We ran r2SCAN on an In atom (bonded to 5 O; 3.76 Å from the defect) at an O vacancy (charge +2; the missing O was bonded to 1 In, 1 Ga and 1 Zn; nearest metals In at 1.7 Å, Zn at 2.1 Å, Zn at 3.0 Å, Ga at 3.1 Å and Ga at 3.4 Å) in non-crystalline InGaZnO₄ (remark: not checked against measurements; a learned potential made the glass; includes a lasting rearrangement of the glass; without the cell's charged background, about 0.2 eV higher per unit of positive charge; with the core hole its sign may differ) and found that its initial-state indium 1s core-electron binding energy minus its mean value in the film without defects is -0.14 eV and its change in the atom's initial-state In 1s binding energy on introducing the defect is -0.10 eV.